Computed values

CoNi$_3$Cu$_2$Sn$_2$ (space group #6), +2.4% biaxial strain in the (010) plane by PBEsol -> volume 13.1 Å³/atom
La2ScRuO6 (space group P4/mmm) by SevenNet-l3i5 (machine-learned potential) -> volume 13.1 Å³/atom
ordered Cd$_{0.5}$Hg$_{0.5}$Cu$_2$SiSe$_4$ (space group #6) by PET-OMat-S+D3(BJ) (machine-learned potential) -> energy of formation -0.29 eV/atom
Na$_3$Cl$_2$Br (space group #187) by revPBE+D3(BJ) -> volume 23.6 Å³/atom